Simulation summary

r2SCAN molecular dynamics predicts that one impact of a neutral 25 eV F atom on Si(100)-(2×1), with one Br on each dimer atom (incident along the normal, on a line that passes 0.93 Å from Br 2.1 Å above the top and 0.70 Å from Si at the top, slab at 0 K, depths below the host's highest atom, negative above it) (remark: one trajectory, not a mean) has a kinetic energy carried by the projectile 561.2 fs into the trajectory of 0.35 eV.